Formula	Symmetry	Case	Functional	Remark	Formation energy E_f [eV]
P4Si3	I-43d	neutral Si vacancy defect, 28-atom supercell, Si-rich conditions	revTPSS	doubtful: it includes the strain energy of another functional's geometry	1.19